DFT results

compound, symmetry, system, functional, remark, result
VBiZn2O6, P-1, "phosphorus at the oxygen position (P_O) (site 1 of 6), site fraction 1/24", DFT (PBEsol), -, substitution energy 5.77 eV
CoAgCl3, Cmc21, "ultrathin sheet, layer number N = 1", r2SCAN+rVV10, not the ground state; doubtful: it includes the strain energy of another functional's geometry, ΔHf -0.83 eV per atom